Calculated properties

Cs2TlPu3O12 (C2/m) was studied in r2SCAN+U, where its electron occupation of the 6d subshell per plutonium atom equals 1.6, its band center ε_6d − E_VBM of occupied Pu states equals -3.94 eV, its electron occupation of the 5f subshell per plutonium atom equals 4.8, its band center ε_5f − E_VBM of occupied Pu states equals -2.32 eV, its electron occupation of the 2p subshell per oxygen atom equals 4.5 and its band center ε_2p − E_VBM of occupied O states equals -2.84 eV.
Within r2SCAN+rVV10, LiCeBiS4 (Imma) is found to have an electron band mass of 48.00 mₑ.
Within r²SCAN, RaTa2O6 (Pbam) is found to have a VB1–VB2 splitting of 0.00 eV.
Zr2TiNb (P4/mmm) was studied in r²SCAN, where its nearest-neighbour Zr–Nb distance equals 3.00 Å and its nearest-neighbour Zr–Ti distance equals 3.01 Å.
Ba2RhTaO6 (Fm-3m) was studied in r²SCAN, where its calculated minimum direct band gap equals 1.53 eV and its calculated E_gap with SO coupling equals 1.48 eV.
Within r2SCAN+rVV10, NaC6O2Br4 (P21/c) is found to have a mean Bader charge on sodium atoms of 0.90 e, a mean Bader charge on carbon atoms of 0.28 e, a mean Bader charge on oxygen atoms of -1.24 e and a mean Bader charge on bromine atoms of -0.02 e.
Within r2SCAN+rVV10 shifted to the HSE06 gap, C10H6O2S2 (P21/c) is found to have an E_onset (direct absorption, α = 1/μm) of 2.93 eV, a calculated absorption onset relative to the band gap of 0.12 eV, an E_onset (direct absorption, α = 10/μm) of 2.95 eV, an optical absorption coefficient for vertical transitions at a wavelength of 589 nm of 0.00 per μm and an ideal solar conversion efficiency of a 0.5 micron thick PV cell without phonon-assisted absorption of 5.2 %.
Nd3AgSiS7 (P63) was studied in r²SCAN, where its mean Bader charge on silver atoms equals 0.24 e, its mean Bader charge on neodymium atoms equals 1.99 e, its mean Bader charge on silicon atoms equals 2.71 e and its mean Bader charge on sulfur atoms equals -1.27 e.
Within HSE, Cs4Rb3AgCl8 (C2/m) is found to have a calculated E_gap with SO coupling of 4.64 eV.
Within r²SCAN, Ta2Mo13 (P-1) is found to have a mean Bader charge on tantalum atoms of 0.61 e and a mean Bader charge on molybdenum atoms of -0.09 e.
Sr3Mg3In8 (Immm) was studied in r²SCAN, where its formation energy equals -0.4 eV/atom.
Cs3MnZr7Cl20 (R-3c) was studied in r2SCAN+rVV10, where its B0 equals 22 GPa.
LaY8 (Fmm2) was studied in r²SCAN, where its volume per atom equals 34 Å3/atom.
FeZr6Br14 (Cmce) was studied in r2SCAN+SOC, where its SOC-induced valence-band spin splitting equals 0.00 meV, its linear spin-splitting coefficient for holes equals 0.00 eV Å, its spin splitting of the conduction band equals 0.00 meV and its coefficient α of the linear-in-k spin splitting in the conduction band equals 0.00 eV Å.
Within r²SCAN, Sr2Ni3RhSb4 (P-4m2) is found to have an electron occupation of the 5p subshell per antimony atom of 3.8 and a centre of gravity of the occupied Sb 5p states with respect to the Fermi energy of -3.56 eV.
FeNi2RhN (P4/mmm) was studied in r²SCAN, where its absorption cross section per unit volume of a small sphere in water from 400 to 700 nm equals 16 μm²/μm³ and its absorption cross section per unit volume of a small sphere in water from 700 to 1350 nm equals 5.7 μm²/μm³.
CaLaF5 (C2/c) was studied in r²SCAN, where its electron occupation of the 5d subshell per lanthanum atom equals 0.9, its band center ε_5d − E_VBM of occupied La states equals -2.05 eV, its electron occupation of the 4f subshell per lanthanum atom equals 0.2, its band center ε_4f − E_VBM of occupied La states equals -1.25 eV, its electron occupation of the 2p subshell per fluorine atom equals 5.6 and its band center ε_2p − E_VBM of occupied F states equals -1.23 eV.
Within r²SCAN, PbCuVO4(OH) (Pnma) is found to have a rate of change of the band gap with pressure of -31.5 meV/GPa, a calculated change in band gap per unit volumetric strain of 2.45 eV, a calculated derivative of the smallest direct gap with respect to ln V of 2.23 eV, a slope of ln(magnetic moment) vs. ln(volume) of 0.08 and a bulk modulus of elasticity of 77.9 GPa.
Within r²SCAN, NaScCr2O8·2H2O (C2/c) is found to have a volume per atom of 11 Å3/atom.
Rb3Sc3USe8 (R-3m) was studied in r2SCAN+rVV10, where its ρ_calc equals 4.75 g cm⁻³.
La3Ru8B6 (Fmmm) was studied in r²SCAN, where its electron occupation of the 5d subshell per lanthanum atom equals 2.0, its centre of gravity of the occupied La 5d states with respect to the Fermi energy equals -2.64 eV, its electron occupation of the 4f subshell per lanthanum atom equals 0.2, its centre of gravity of the occupied La 4f states with respect to the Fermi energy equals -1.60 eV, its electron occupation of the 4d subshell per ruthenium atom equals 7.2 and its centre of gravity of the occupied Ru 4d states with respect to the Fermi energy equals -2.38 eV.
C7H14N4O5S (P1) was studied in r2SCAN+SOC, where its r2SCAN Eg w/ SOC equals 4.01 eV.
Within r2SCAN+U, MnHf4(PO4)6 (R-3) is found to have a magnetization of 0.12 T.
C16H14NPS2 (Pc) was studied in r2SCAN+rVV10, where its electron occupation of the 2p subshell per carbon atom equals 2.9, its band center ε_2p − E_VBM of occupied C states equals -4.98 eV, its electron occupation of the 1s subshell per hydrogen atom equals 0.7, its band center ε_1s − E_VBM of occupied H states equals -5.96 eV, its electron occupation of the 3p subshell per phosphorus atom equals 2.8 and its band center ε_3p − E_VBM of occupied P states equals -3.19 eV.
Within r²SCAN, Au8GaSb2 (C2/m) is found to have a spectral extent of optical hyperbolicity of 0.00 eV and an average interband dielectric loss factor ε″ over the 800–2500 nm band of 55.
Within r²SCAN, NbRhZn (P63/mmc) is found to have a DOS at EF of 0.76 per eV per atom.
Within r²SCAN, Na3La2US6 (C2/m) is found to have a mean Bader charge on sodium atoms of 0.87 e, a mean Bader charge on lanthanum atoms of 1.90 e, a mean Bader charge on uranium atoms of 1.95 e and a mean Bader charge on sulfur atoms of -1.39 e.
Within r²SCAN, NiAuSi2 (P-3m1) is found to have a volume per atom of 15 Å3/atom.
AgPdSe2 (R3m) was studied in r²SCAN, where its volume per atom equals 22 Å3/atom.
(H3O)HSO4 (P212121) was studied in r2SCAN+rVV10, where its average Bader volume per H atom equals 1.3 Å3, its average Bader volume per S atom equals 3.5 Å3 and its average Bader volume per O atom equals 15.7 Å3.
Within r²SCAN, Sr2La4Mg2RuO12 (I4/mmm) is found to have a Drude plasma frequency of 1.51 eV, a square root of the mean-square Fermi velocity of 4.41 ×10⁵ m/s, a ρ0 × λ of 98.7 ×10⁻¹⁶ Ω m², a lowest Drude plasma frequency of 0.01 eV, a maximum plasma frequency of 1.85 eV and a product of bulk resistivity and mean free path (ρ0λ) along the optimal axis of 65.8 ×10⁻¹⁶ Ω m².
Within HSE, Bi2ZnTiO6 (P4mm) is found to have a calculated band gap of 2.2 eV.